With r²SCAN+rVV10, we obtain for NaCa2Y2AsS4 in C2/m, monoclinic an incompressibility of 64 GPa.
Calculations on the (10-10) facet of Ta3AsSe2 in P-62m, hexagonal with PBEsol yield a surface formation energy of 0.79 J m⁻².
Calculations on NaY2S3 (sodium yttrium sulfide) in P6_3/mmc, hexagonal with r2SCAN yield a volume per atom of 22.4 Å³ per atom.
Calculations on Ni6Fe3S8 in R-3m with r2SCAN yield a net spin moment of 0.00 μB/atom.
With r²SCANh, we obtain for KHI2 in R-3m, rhombohedral a volume per atom of 46.0 Å³ per atom.
With r²SCAN+rVV10, we obtain for Ba3NTe in P6_3/mmc, hexagonal a middle principal plasma frequency normalised by the highest of 1, a fraction of incident solar radiation absorbed by a flat surface of 70 %, a T_vis (daylight, 200 nm thick film) of 6 %, a LSPR quality factor −ε′/ε″ (λ = 555 nm) of 0.00, a power reflection coefficient at 555 nm of 21 % and a reflectance difference between polarizations at 555 nm of 8 points.
Calculations on ZnInNS in P3m1, trigonal with HSE06 with spin-orbit coupling where it matters, at 300 K yield an electron density-of-states effective mass (HSE06) of 0.12 m_e.
Calculations on Cs4AuCl3 in Im-3m (temperature: 600, bands: hse06, doping: 21) with Boltzmann transport at a constant relaxation time (r²SCAN's bands fitted to HSE06's, with spin-orbit coupling) yield a Seebeck coefficient at 600 K and an electron concentration of 10²¹ cm⁻³ in the constant relaxation time approximation of -104 μV K⁻¹, an electron conductivity effective mass at n = 10²¹ cm⁻³ and 600 K of 0.73 m_e, a Fermi surface complexity factor at an electron concentration of 10²¹ cm⁻³ and 600 K of 4.2, a doping-optimized n-type power factor at 600 K for a 10 fs scattering time of 52.7 μW/(cm K²), a (S²σ)_max for electron doping along the highest-PF axis (CRTA, τ = 10 fs, T = 600 K) of 52.7 μW/(cm K²) and an n-type power factor anisotropy at 600 K (best-axis peak over worst-axis value at the same doping) of 1.0.
Calculations on the (310) facet of Mg4MnTe4S in I-4, tetragonal with r²SCAN+rVV10 yield a surface formation energy of 0.61 J m⁻².
Calculations on Al11O15N in P1, triclinic with r²SCANh yield an ion-clamped dielectric constant of 3.01, a wavenumber of the lowest optical phonon at the Γ point of 210 1/cm and a highest phonon frequency at Γ with the non-analytical term correction of 993 1/cm.
With r²SCAN+rVV10, we obtain for GeSiAs2 in R3m a ρ_calc of 4.44 g/cm^3, a decomposition energy (negative if stable) of 32 meV/atom and a cohesive energy of the solid of 3.80 eV atom⁻¹.
With r²SCAN+rVV10, we obtain for the (120) facet of MgAl2SiP4 in Pmn2_1, orthorhombic a surface formation energy of 1.00 J m⁻².